Compound & Method & Remark & log10(k$_{f}$/s⁻¹) at 200 °C & log10(k$_{f}$/s⁻¹) at 300 °C & log10(k$_{f}$/s⁻¹) at 400 °C & Common logarithm of the reaction probability per molecule striking the surface from the gas at 300 °C \\
\hline
the reaction MoH2Cp2* → MoHCp2* + H* on Si-terminated hexagonal MoSi2(10-11) & harmonic transition-state theory on optB88-vdW//rev-vdW-DF2 & the same calculation in rev-vdW-DF2 missed its lab check on barriers & 9.3 & 9.8 & 10.2 & 0.0 \\